compound & space group & functional & ε_1 at 633 nm & ε_2 at 633 nm \\
\hline
BiInS2 & R-3m & r2SCAN+rVV10 & 10 & 3.9 \\
ScTa6Sn6 & P6/mmm & DFT (r2SCAN) & 1.2 & 20 \\
Sc3Ir2Au & P4/mmm & DFT (r2SCAN) & -6.4 & 11 \\
SrAuInGa2 & Imm2 & DFT (r2SCAN) & -7.4 & 19 \\